1. Te2O3F2 (P-1): r2SCAN+D3(BJ) (remark: without LO-TO splitting) maximum zone-center phonon frequency (no LO-TO splitting) 736 cm-1
2. Sr3Ag2Cd2P4 (P-3m1): HSE06 hybrid DFT (remark: without LO-TO splitting) maximum zone-center phonon frequency (no LO-TO splitting) 261 cm-1